Hf3Nb2N5 (space group R-3m, no. 166), at 12 GPa; WC; density of states within about 0.2 eV of the Fermi level 0.333 states/eV per atom
cubic perovskite BaPbO3; DFT-LDA (remark: doubtful); density of states within about 0.2 eV of the Fermi level 0.133 states/eV per atom
NiFe (space group Pm-3m, no. 221); DFT (PBE); density of states within about 0.2 eV of the Fermi level 1.576 states/eV per atom; mean Fermi velocity 2.450 10⁵ m/s; spin polarisation near the Fermi level -81.58 %; largest spin moment on one atom 2.790 μB; energy relative to the P4/nmm structure 98.77 meV/atom; vs observed: Fe0.5Ni0.5 (alloy, Fm-3m): ordered moment 2.54 μB (single crystal, for Fe, 300 K, disordered, neutron scattering)
Nb2CN (space group R-3m, no. 166), -0.8% uniaxial strain along [0001]; WC; density of states within about 0.2 eV of the Fermi level 0.312 states/eV per atom; mean Fermi velocity 7.212 10⁵ m/s
Ta2SiTe2, sheet; DFT (PBEsol); density of states within about 0.2 eV of the Fermi level 0.280 states/eV per atom; mean in-plane Young's modulus of the sheet 120.7 N/m
RbKCu2 (space group Fm-3m), at 2 GPa; LDA (VWN); density of states within about 0.2 eV of the Fermi level 0.103 states/eV per atom
GaPt7 (space group Fm-3m); DFT (PBEsol); density of states within about 0.2 eV of the Fermi level 1.129 states/eV per atom; shear modulus (Hill average) 72.28 GPa; Young's modulus (Hill average) 199.1 GPa; elastic constant C11 345.5 GPa; elastic constant C12 232.3 GPa; elastic constant C44 85.12 GPa
LiNi (space group Pm-3m, no. 221); LAK (remark: doubtful); density of states within about 0.2 eV of the Fermi level 0.672 states/eV per atom
TiNbSi4 (space group I4/mmm, no. 139), on the lattice of ScNbSi4; DFT (PBE); density of states within about 0.2 eV of the Fermi level 0.801 states/eV per atom
Pb2Ga2Te5 (space group P-3m1, no. 164), -1% biaxial strain in the (11-20) plane; rev-vdW-DF2; density of states within about 0.2 eV of the Fermi level 0.411 states/eV per atom; energy relative to the unstrained cell 0.628 meV/atom; mean in-plane stress, positive in tension -0.283 GPa
GaB3N2Sb2 (space group P3m1); r2SCAN+rVV10; density of states within about 0.2 eV of the Fermi level 0.155 states/eV per atom
Mn2FeNi (space group P4/mmm, no. 123); WC (remark: doubtful); density of states within about 0.2 eV of the Fermi level 1.391 states/eV per atom; mean Fermi velocity 2.631 10⁵ m/s
romarchite (SnO), -2% biaxial strain in the (001) plane; r2SCAN+rVV10; density of states within about 0.2 eV of the Fermi level 0.054 states/eV per atom
PdNi3Si2 (space group P-3m1, no. 164), at 3 GPa; DFT (PBEsol); density of states within about 0.2 eV of the Fermi level 0.545 states/eV per atom
Sc2V (space group P-6m2); r2SCAN meta-GGA; density of states within about 0.2 eV of the Fermi level 0.774 states/eV per atom; mean Fermi velocity 3.349 10⁵ m/s; spin polarisation near the Fermi level -47.73 %; largest spin moment on one atom 1.755 μB
TaVSe5 (space group I4mm, no. 107), at 6 GPa; DFT (PBEsol); density of states within about 0.2 eV of the Fermi level 0.570 states/eV per atom
RuCo3Ag2 (space group Pmmm), on the lattice of RuCo3Ni2; DFT (PBEsol); density of states within about 0.2 eV of the Fermi level 0.995 states/eV per atom; spin polarisation near the Fermi level -40.22 %; largest spin moment on one atom 1.612 μB
BaCaRuO4 (space group I4mm, no. 107); DFT (PBEsol); density of states within about 0.2 eV of the Fermi level 0.512 states/eV per atom
Ga3NPAs (space group Cm, no. 8), -2% biaxial strain in the (001) plane; DFT (PBE); density of states within about 0.2 eV of the Fermi level 0.025 states/eV per atom
B4N3Sb (space group P3m1, no. 156); GFN1-xTB (tight binding); density of states within about 0.2 eV of the Fermi level 0.098 states/eV per atom
Mg4Sb2Se (space group P4/mmm, no. 123); DFT-LDA; density of states within about 0.2 eV of the Fermi level 0.378 states/eV per atom
Ta2Nb3CN4 (space group Cm, no. 8); DFT (PBEsol); density of states within about 0.2 eV of the Fermi level 0.321 states/eV per atom
Ti2CSi (space group Pmc21, no. 26); DFT (PBEsol) (remark: doubtful); density of states within about 0.2 eV of the Fermi level 0.262 states/eV per atom
ordered NiGa0.5Al0.5 (space group P4/mmm, no. 123), -2% biaxial strain in the (110) plane; DFT (PBE); density of states within about 0.2 eV of the Fermi level 0.427 states/eV per atom; mean Fermi velocity 6.814 10⁵ m/s; energy relative to the unstrained cell 4.176 meV/atom; mean in-plane stress, positive in tension -2.441 GPa
RuNi3 (space group Pmmn, no. 59), +3.38% shear strain between [001] and [100]; DFT (PBEsol); density of states within about 0.2 eV of the Fermi level 1.812 states/eV per atom; energy relative to the unstrained cell 2.828 meV/atom; shear stress 2.373 GPa
GePbCSn (space group P3m1, no. 156); PW91; density of states within about 0.2 eV of the Fermi level 0.308 states/eV per atom
ZrNbW2N4 (space group Pmm2), -1% biaxial strain in the (001) plane; r2SCAN meta-GGA; density of states within about 0.2 eV of the Fermi level 0.235 states/eV per atom; mean in-plane stress, positive in tension -6.922 GPa
TaWS4 (space group P-6m2, no. 187), +1% biaxial strain in the (0001) plane, other dimensions held; DFT (PBE); density of states within about 0.2 eV of the Fermi level 0.389 states/eV per atom
VWS2Se2 (space group P-6m2, no. 187); DFT-LDA; density of states within about 0.2 eV of the Fermi level 0.528 states/eV per atom; largest spin moment on one atom 0.004 μB
ordered Hf1.5Zr0.5N (space group Amm2, no. 38), +0.75% biaxial strain in the (100) plane; DFT (PBE); density of states within about 0.2 eV of the Fermi level 0.439 states/eV per atom; energy relative to the unstrained cell 2.128 meV/atom; mean in-plane stress, positive in tension 2.937 GPa
Y3Si2Br (space group P-3m1, no. 164); DFT (PBEsol); density of states within about 0.2 eV of the Fermi level 0.332 states/eV per atom
TaPtSe4 (space group P2/m, no. 10), on the lattice of VPtSe4; vdW-DF-cx; density of states within about 0.2 eV of the Fermi level 0.574 states/eV per atom